crystal & functional & remark & result \\
\hline
diffusion of Co through the fcc Cu lattice & RPBE & the same calculation in r2SCAN missed its lab check & activation enthalpy of diffusion, including any defect formation enthalpy 1.84 eV \\
grain-boundary diffusion of O along the (11-22)[1-100] symmetric tilt boundary of hcp Ru & RPBE & the same calculation in r2SCAN missed its lab check & Q ∥ [1-100] (incl. any defect formation) 1.03 eV; Q ∥ [11-2-3] (incl. any defect formation) 0.68 eV; change in diffusion activation energy from bulk to boundary (direction of lowest activation energy) -0.31 eV; Ea,gb(min) − Ea,bulk + ΔE_seg -0.90 eV \\